Computed values

amorphous Si3N4 surface with 4.3 NH2 and 4.3 NH groups per nm², surface N atom (bonded to 3 Si, and to W of the adsorbate; 1.5 Å below the adsorbate-free surface's top heavy atom) beside intact adsorbed WF6, coverage 0.86 × 10¹⁴ cm⁻² / r2SCAN+rVV10 (remark: one small patch, and a learned potential made the glass; the surface is metastable, as it has a lower form; partly dissociated, with a bond stretched by over 18%) / d_min(N–Si) 1.80 angstrom / maximum bond distance r_max(N–Si) 1.90 angstrom / interatomic distance of the N-W bond (substrate to adsorbate) 2.18 angstrom